First-principles data

When the (001) surface of CaZnP (C2/m) (12.5 Å film) is calculated with LDA+U (remark: doubtful: it includes the strain energy of another functional's geometry), the γ_surf is 0.61 J/m².

We ran DFT (LDA) on the (010) surface of Sc5AsSe5 (C2/m) (8.1 Å film) (remark: doubtful: it includes the strain energy of another functional's geometry) and found that its γ_surf is 0.71 J/m².